DFT results

formula & theory & remark & result \\
\hline
film of CdTe(110) [F4̄3m] on LaScO₃(100) [Pnma] & r2SCAN+rVV10 & - & work of interfacial separation 0.48 J/m2; shortest nearest-neighbour distance across the interface 2.20 Å; interface dipole potential step ΔV 0.95 eV \\
film of YScO₃(110) [Pnma] on TiAl(101) [P4/mmm] & r2SCAN+rVV10 & this method missed its lab check & out-of-plane static permittivity of the film's bulk crystal 24.8; bulk high-frequency dielectric constant of the film material along the film normal 4.36 \\
Fm-3m Ir(111) on Pbcm PbO(100) & r2SCAN+rVV10 & - & shortest nearest-neighbour distance across the interface 2.73 Å; interface dipole potential step ΔV 2.22 eV \\
film of Nb₃Si₂(110) [P4/mbm] on Mo₂C(010) [Pbcn] & r2SCAN+rVV10 & - & work of interfacial separation 4.93 J/m2; shortest nearest-neighbour distance across the interface 1.96 Å; CPD 0.22 eV \\
Al₃Ir electrode on HfO₂ & r2SCAN & a learned potential made the glass & metal work function after separation from the dielectric 4.114 eV; ideal work of separation with unrelaxed surfaces 2.182 J/m2 \\
film of Cu₂CdGeSe₄(103) [I4̄2m] on Ba₃P₂O₈(011̄5) [R3̄m] & r2SCAN+rVV10 & - & work of interfacial separation 0.68 J/m2; shortest nearest-neighbour distance across the interface 1.93 Å; interface dipole potential step ΔV 1.52 eV \\
Cu(001)/rutile-type TiO₂(110) stack & r2SCAN+rVV10 & - & interface spacing 1.69 Å \\
TeO₂(100) [P4₁2₁2]/Ba₂ZnBi₂(010) [Ibam] interface & r2SCAN+rVV10 with HSE06 band edges & - & valence-band offset (TeO₂ minus Ba₂ZnBi₂) -2.97 eV; conduction-band offset (TeO₂ minus Ba₂ZnBi₂) 1.13 eV \\
β-Al0.25In0.25Ga1.5O3/β-Ga2O3 on β-Ga2O3(−201) & a dielectric-dependent hybrid + SOC & - & conduction-band offset (β-Ga₂O₃ minus β-Al₀.₂₅In₀.₂₅Ga₁.₅O₃) -0.099 eV; calculated energy gap of β-Al₀.₂₅In₀.₂₅Ga₁.₅O₃ 5.051 eV; calculated energy gap of β-Ga₂O₃ 5.050 eV \\
Pmmn Cu3Sn(001) on P6/mmm NdGa2(10-11) & r2SCAN+rVV10 & - & work of interfacial separation 2.08 J/m2; shortest nearest-neighbour distance across the interface 2.38 Å; CPD 0.61 eV \\
film of AlGaAs₂(112) [P4̄m2] [zincblende (110)] on AlInAs₂(112) [P4̄m2] [zincblende (110)], fit 2 & r2SCAN+rVV10 & - & work of separation (WoS) 1.72 J/m2; smallest atom-to-atom distance between the two slabs 2.45 Å; interfacial dipole shift 0.11 eV \\
film of ZrS₃(001) [P2₁/m] on BaTe(100) [Fm3̄m] & r2SCAN+rVV10 & - & work of interfacial separation 0.34 J/m2; shortest nearest-neighbour distance across the interface 3.69 Å; interface dipole potential step ΔV 0.36 eV \\